According to DFT (PBE), ScAlN$_2$ [P4/mmm] has a calculated energy band gap of 0.73 eV.